{"formula": "monoclinic Cd1 O6 Sr2 Te1", "sg": "No. 12", "xc": "r2SCAN meta-GGA", "remark": "doubtful", "harmonic average of the effective mass of holes over crystal directions [m₀]": 2.253}